compound; symmetry; case; theory; closest magnesium–silicon distance, charge state 0 [Å]; displacement of Mg from the lattice site in charge state 0 [Å]
GeSi3; P-4m2; substitutional Mg on the Ge site, ordered alloy; DD-RSH-CAM; 2.49; 0.04